Computed values

formula, space group, method, result
FeGa₃, "P6₃/mmc, No. 194", r2SCAN meta-GGA, maximum magnetic moment on an individual atom 1.77 Bohr magnetons; magnetisation μ_0M 0.00 T; magnitude of the spin polarization at the Fermi level 0.00 %; energy of the lowest non-ferromagnetic order relative to the ferromagnetic state -115 meV per magnetic atom
WCuSi₂, "C2/m, No. 12", r2SCAN meta-GGA, V/N 12.9 Å3/atom